First-principles data

* TiNb₂MoN₄ in P3̄m1, neutral Mo vacancy, 32-site supercell, all Δμ = 0 relative to the elemental phases: GGA-PBEsol formation energy 1.9 eV